Computed values

Task: estimate the DFT-PBEsol result for Sc<sub>2</sub>Te<sub>3</sub> (P2<sub>1</sub>/m).
Answer: rigidity modulus 21 GPa and tensile modulus 51 GPa

Q: What does DFT (r2SCAN) give for V<sub>5</sub>Ni<sub>2</sub>Si (Pmm2)?
A: The average volume per atom is 12.2 Å3/atom.

Task: estimate the DFT (r2SCAN) result for the (1 0 0) surface of Hf<sub>2</sub>Ta<sub>4</sub>Rh<sub>5</sub>Ir<sub>2</sub>Sb<sub>7</sub> (C2).
Answer: surface energy 1.71 J m-2

Q: What does the study of a defect (r2SCAN, against HSE06's band edges) give for a substitutional P impurity at the S site (P<sub>S</sub>) in CuGaSnSeS<sub>3</sub> (P1)?
A: The dopant formation energy at mid-gap is 1.27 eV.

Q: What does DFT (r2SCAN) give for Sr<sub>3</sub>PtTi<sub>2</sub>O<sub>9</sub> (C2/m)?
A: The average volume per atom is 12.0 Å3/atom.

Task: estimate the DFT (r2SCAN) result for In<sub>2</sub>(CN<sub>2</sub>)<sub>3</sub> (P6<sub>3</sub>22).
Answer: computed band gap 2.53 eV

Q: What does the study of a defect (r2SCAN, against HSE06's band edges) give for a missing Na atom (v<sub>Na</sub>) in NaNbO<sub>3</sub> (P2<sub>1</sub>2<sub>1</sub>2<sub>1</sub>)?
A: The ΔH<sub>f</sub> of the defect at E<sub>F</sub> = E<sub>VBM</sub> + E<sub>g</sub>/2 in its most favorable growth limit is 1.00 eV.

Q: What does DFT (r2SCAN) give for ScAsS (Pnma)?
A: The average volume per atom is 19.8 Å3/atom.

Task: estimate the r2SCANh result for Fe<sub>2</sub>W<sub>2</sub>MoO<sub>12</sub> (Pbcn).
Answer: computed band gap 3.57 eV

Task: estimate the DFT (r2SCAN) result for Ca<sub>3</sub>Sc<sub>9</sub>O<sub>16</sub> (Pm).
Answer: ΔH<sub>f</sub> -3.65 eV atom⁻¹

Task: estimate the r2SCAN+rVV10 result for GaAlP2 (I-42d).
Answer: average volume per atom 20.3 Å3/atom

Task: estimate the hybrid DFT (HSE06) result for NiSnO3 (R-3).
Answer: computed lowest direct bandgap 3.53 eV, mass density 6.74 g/cm^3 and decomposition energy ΔE<sub>d</sub> (compound minus competing phases) 48 meV per atom

Q: What does PET-MAD corrected by r2SCAN, by classical dynamics give for Ba<sub>2</sub>BiNbO<sub>6</sub> (R-3) (element: O, temperature: 1200, vacancies: 2)?
A: The log10 of the O tracer diffusion coefficient (or its upper bound) at 1200 K with 2% O vacancies, from MD with a DFT-corrected potential is -8.01 cm²/s and the activation energy for O diffusion with 2% O vacancies from MD with a DFT-corrected potential is 1.09 eV.

Task: estimate the DFT (r2SCAN) result for the O interstitial (O<sub>i</sub>) in Zr<sub>11</sub>NbSn<sub>6</sub> (P-31m).
Answer: binding energy for single-O insertion 3.61 eV, lattice volume expansion due to a single oxygen interstitial 11.7 Å³ and net cell magnetic moment change ΔM for one added O atom -0.86 μ_B

Q: What does DFT (r2SCAN) give for the (1 1 0) surface of Ni<sub>2</sub>CuAl (Fm-3m)?
A: The electron work function is 4.90 eV.

Task: estimate the r2SCAN+U result for CuFe2Mo3O12 (P-1).
Answer: average volume per atom 16.1 Å3/atom

Task: estimate the DFT-PBEsol result for hexagonal ScTaW2C4 (P6_3mc).
Answer: average volume per atom 10.7 Å3/atom

Task: estimate the DFT-PBEsol result for KHf<sub>2</sub>TiN<sub>4</sub> (Pm).
Answer: bulk modulus B 163 GPa

Q: What does DFT (r2SCAN) give for the (1 1 0) surface of Al<sub>2</sub>AsP (Pmc2<sub>1</sub>)?
A: The surface energy is 0.83 J m-2.

Task: estimate the DFT (r2SCAN) result for SrB<sub>2</sub>O<sub>4</sub> (Pbcn).
Answer: area-averaged γ of the equilibrium crystal shape (ECS) 0.59 J m-2, proportion of the equilibrium particle surface occupied by the dominant facet type 43 %, Wulff shape flatness 1.76, equilibrium crystal shape (ECS) elongation 1.25, equilibrium morphology sphericity 0.81 and formation energy of a 5 nm nanoparticle -2.849 eV atom⁻¹

Task: estimate the r2SCAN+U result for WAs<sub>2</sub>O<sub>7</sub> (P1).
Answer: ΔH<sub>f</sub> -1.66 eV atom⁻¹

Q: What does DFT (r2SCAN) give for KMnZnAs2 (I-4m2)?
A: The rigidity modulus is 19 GPa and the tensile modulus is 47 GPa.

Task: estimate the a search for surface states (r2SCAN) result for SrMg<sub>2</sub>As<sub>2</sub> (Pnma) (remark: may differ on a face or cut of like energy).
Answer: computed intrusion of empty surface bands into the bulk gap 0.10 eV, computed in-gap extent of occupied surface states above the bulk VBM 0.09 eV and computed portion of the bandgap spanned by surface states 0.19 eV

Q: What does hybrid DFT (HSE06) give for BaMoF<sub>6</sub> (P-1)?
A: The computed band gap is 2.25 eV.